First-principles data

[PBEsol] InAlP2 (R3m, #160), +3% biaxial strain in the (11-20) plane: volume = 23.8 Å^3/atom
[SevenNet-0 (machine-learned potential)] In6P4SbAs (Cm, #8), +3% biaxial strain in the (010) plane: frequency of the lowest Γ-point optical mode (negative values denote imaginary frequencies) = 41.04 1/cm
[HSE06+BSE] 2H-AgAlO2, +3.38% shear strain between [11-20] and [0001]: n(589 nm) with excitonic effects = 2.478
[PET-OMat-S (machine-learned potential)] KLiPdCl6 (P312, #149): frequency of the lowest Γ-point optical mode (negative values denote imaginary frequencies) = 42.43 1/cm
[revTPSS] PbZn3O4 (P-4m2): formation energy = -1.19 eV atom⁻¹
[PBEsol] ZrAl2Si (I4/mmm, #139): computed E_gap = 0.00 eV
[HSE06] Lu2ZrIn (P4/mmm, #123): computed E_gap = 0.00 eV
[PBEsol] GeSiO4 (Cmmm, #65), at 8 GPa: frequency of the lowest Γ-point optical mode (negative values denote imaginary frequencies) = 169.6 1/cm, κl,avg (300 K) = 61.12 W m⁻¹ K⁻¹, average κL at 300 K (isotopically pure) = 64.75 W m⁻¹ K⁻¹
[r²SCAN+SOC] RuIr3 (Cmmm, #65): electronic density of states near the Fermi level (within about 0.2 eV) = 0.878 states/eV per atom, average vF = 6.359 10⁵ m/s, ΔE relative to I4/mmm = 8.66 meV atom⁻¹
[RPA@r²SCAN] CdAlB4 (P6/mmm): formation energy = 0.15 eV atom⁻¹
[PBEsol] MgCdTe2 (Pmc21, #26): formation energy = -0.59 eV atom⁻¹
[mBEEF] CdBe3SeTe3 (Amm2, #38): computed E_gap = 2.32 eV
[rev-vdW-DF2] LiI (P-3m1, #164), -1% uniaxial strain along [1-100]: frequency of the lowest Γ-point optical mode (negative values denote imaginary frequencies) = 47.20 1/cm
[PBEsol] InGa3AlN5 (Imm2, #44) (remark: doubtful): static dielectric constant κ = 11.0
[r2SCAN] MgLiCuSnS4 (I-4, #82): computed E_gap = 1.33 eV
[HSE06] TiSiC2 (Pmc21, #26) (remark: doubtful: it includes the strain energy of another functional's geometry): formation energy = -0.22 eV atom⁻¹